First-principles data

AgZnGaS3 (Cm, No. 8)
functional: HSE
E_f: -0.73 eV per atom

CsLiCdO2(010) surface (P-1, No. 2), thickness t = 16.9 Å
functional: HSEsol
calculated minimum direct band gap: 2.612 eV

MoWCoNi4Cu (I4mm, No. 107)
functional: r²SCAN
near-Fermi-level density of states (DOS, window half-width ≈ 0.4 eV): 1.136 states/eV per atom
spin polarisation near the Fermi level: 40.23 %
highest spin moment of any atom: 1.353 μB

Mg2CdTe3(010) surface (Cc, No. 9), thickness t = 20.5 Å
functional: HISS
E_vac − E_VBM: 6.49 eV

Au3In4Sn2(100) surface (I-4m2, No. 119), thickness t = 4.6 Å
functional: GGA-PBEsol
near-Fermi-level density of states (DOS, window half-width ≈ 0.2 eV): 0.537 states/eV per atom

GaAl2P2Sb(100) surface (I-4m2, No. 119), thickness t = 4.0 Å
functional: r²SCAN
electron affinity: 3.50 eV

Rb2VCl3F (Immm), (100) surface, 10.5 Å film
functional: AM05
remark: not the ground state
total magnetic moment per atom: 0.43 μ_B/atom

RhCu5 (C2/m)
functional: GGA-PBEsol
remark: without LO-TO splitting
highest phonon wavenumber at q = 0 (without LO–TO splitting): 263 cm⁻¹

CsRbNa4Ag6P4 (P2/m, No. 10)
functional: r2SCANh
remark: doubtful: it includes the strain energy of another functional's geometry
mixing enthalpy with respect to R-3m RbNa2Ag3P2 and R-3m CsNa2Ag3P2: 0.684 meV atom⁻¹

ScGaAl(010) surface (Pnma, No. 62), thickness t = 8.1 Å
functional: BEEF-vdW
near-Fermi-level density of states (DOS, window half-width ≈ 0.2 eV): 0.671 states/eV per atom

K2NaScF6(100) surface (I4/m, No. 87), thickness t = 8.9 Å
functional: optPBE-vdW
calculated minimum direct band gap: 4.628 eV

Nb5Se4(110) surface (I4/m, No. 87), thickness t = 7.0 Å
functional: HSE
electron work function: 3.59 eV

MgHfBi (I4/mmm), Mo substituting for Hf, 1 in 10
functional: GGA-PBEsol
ΔE_sub: 1.29 eV

Fe3Co2Ni(110) surface (P4mm, No. 99), thickness t = 6.9 Å
functional: r²SCAN
electron work function: 4.54 eV

magnesium boron nitride (Mg3BN3) (P4/mmm, No. 123)
functional: PET-MAD-S 1.6 (machine-learned potential)
Voigt–Reuss–Hill shear modulus: 50.03 GPa
E_Hill: 131.6 GPa
C11: 275.5 GPa
C12: 26.23 GPa
C13: 42.80 GPa
C33: 293.0 GPa

AuAg4 (I4/m)
functional: r²SCAN
E_f: -0.05 eV per atom